Simulation summary

* nitrided 4H-SiC/SiO$_2$ stack with (0001) and (000-1) interfaces, O vacancy (charge +2; 0.9 Å into the amorphous SiO2 from the interface at the Si face (0001) of 4H-SiC; nearest its centre are Si at 2.0 Å, Si at 2.3 Å and O at 2.6 Å) in a stack: PBEsol on HSE06 geometries (remark: atoms' shifts narrowly missed their lab check; one small model of the interface) initial-state C 1s BE with the defect minus that without it, for one atom 2.9 Å from the defect center 1.27 eV, initial-state N 1s BE with the defect minus that without it, for one atom 3.1 Å from the defect center 1.02 eV, initial-state O 1s BE with the defect minus that without it, for one atom 3.3 Å from the defect center 0.80 eV, initial-state Si 2p BE with the defect minus that without it, for one atom 3.3 Å from the defect center 1.25 eV, initial-state Si 2p BE with the defect minus that without it, for one atom 3.4 Å from the defect center 1.18 eV, change in Si 2p binding energy on introducing the defect (initial-state model, single-atom value, 3rd highest among 3 kinds of site 3.5 Å from the defect centre) 0.83 eV
* a-In-Ga-O (cation ratio In:Ga = 1:1), In atom (with a share of the trapped electrons; neighbours O at 2.15, 2.19, 2.20, 2.20 and 2.50 Å; nearest metal In at 2.78 Å; 3.6 Å from the defect) at interstitial H (charge -1; as a hydroxyl; nearest metals Ga at 2.5 Å, In at 2.7 Å, Ga at 2.8 Å, In at 3.1 Å and Ga at 3.3 Å): DFT-r2SCAN (remark: a learned potential made the glass; it may ionize in a larger cell; metals trap two of the electrons, and in HSE06 such forms are almost never as stable as charge +1; includes a lasting rearrangement of the glass) change in s-orbital occupation in the atomic sphere relative to the same atom in the defect-free structure 0.11
* α-quartz silica (P3$_2$21), interstitial oxygen, charge -1, spin 1/2, about C1 symmetry, nucleus: O with 2 Si at 1.70 to 1.82 Å, part of the defect and with the most spin: DD-PBE0 on HSE06 geometries isotropic ¹⁷O HFCC -20.2 MHz, uniaxial hyperfine constant b of the oxygen-17 nucleus (A∥ = a + 2b) -95.9 MHz, atomic spin population (Voronoi partitioning) 0.561 electrons
* the reaction Al(C2H5)(EtCp)* → Al(C2H5)* + (EtCp)* on Al-terminated RuAl(100): optB88-vdW//rev-vdW-DF2 (remark: this method puts whole depositions too far uphill) ΔE$_r$ (each adsorbed species calculated separately) 0.29 eV
* GeHF$_2$⁺ + H + 2e⁻ channel in electron ionization of gaseous GeH$_2$F$_2$: ωB97M-V//ωB97X-D3(BJ) (remark: not checked against measurements) thermodynamic energy threshold E$_{thr}$ at 0 K 12.45 eV
* W (110), bare, reaction [C6H4N3]H* + HfCl4 → [C6H4N3]HfCl3* + HCl at a full inhibitor layer of benzotriazole (bound by benzotriazole → C6H5N3*; 2.0 per nm²), 1.48 nm² supercell, gas pressure 10 Pa: transition-state theory on r²SCAN+rVV10 (remark: not checked against measurements; an unconfirmed saddle; with estimated vibrations) lg(r$_{net}$ / s⁻¹) per site, competing pathways excluded, T = 150 °C -4.9, lg(r$_{net}$ / s⁻¹) per site, competing pathways excluded, T = 250 °C -2.5, lg(r$_{net}$ / s⁻¹) per site, competing pathways excluded, T = 350 °C -2.3
* Ru(0001) with a terrace F coverage of 1.0 nm⁻², etch step *RuF4 + *F → RuF5(g) (the Ru is an adatom, and takes F from the terrace), surface area of 1.01 nm² per cell: r²SCAN+rVV10 (remark: other bonds change too) Bader charge of the reacting F atom at the transition state -0.64 e
* substitutional N on the O site in amorphous In-Zn-O (In:Zn = 1:5), mean over 4 sites with 4 Zn around the defect's anion, Fermi level at the conduction band minimum, against ½N2 and ½O2: DFT-HSE06 (remark: a learned potential made the glass; not checked against measurements, and a related check on crystals missed; a single hole may be bound too weakly) charged-state formation energy (q = 0) 4.83 eV
* CuAu-I ordered InGaAs2 (P-4m2), Si on In's site next to interstitial H, an ordered alloy, in its lowest form at each charge: DD-r²SCAN (remark: not checked against measurements) relaxation volume in charge state 0 -11.7 Å^3, biaxial strain coefficient of the formation energy, (001) plane, tensile strain positive, charge state q = 0 45 meV/%, strain coefficient of the formation energy (tension positive) for uniaxial loading along [100] of the tetragonal cell with free lateral relaxation, most negative or least positive over orientations, charge 0 18 meV/%, maximum strain derivative of the defect formation energy over orientations, uniaxial tension along [100] of the tetragonal cell, charge state 0 26 meV/%
* rutile-structured TiO$_2$ with 2 aluminum substituted for titanium and 1 missing oxygen atom per 16 formula units, lowest-energy arrangement considered, -2% biaxial epitaxial strain, (100) film, space group Cm, No. 8: DD-PBE0 on r²SCAN+rVV10 geometries (remark: not checked against measurements; the rutile cell can't hold a distortion that may lower it) calculated electronic band gap 3.4 eV
* NO adlayer on the Si-terminated CoSi$_2$ (111) facet, in-plane cell area 1.12 nm²: rev-vdW-DF2 (remark: not checked against measurements; the surface itself rearranges; at best metastable in rev-vdW-DF2) average E$_{ads}$ at 8.1 adsorbates/nm², negative for exothermic adsorption -2.06 eV
* gaseous CFBr, name: bromofluoromethylene: PBE0-D3(BJ)//ωB97X-D3(BJ) VIE 10.41 eV, ionization energy (adiabatic) 9.64 eV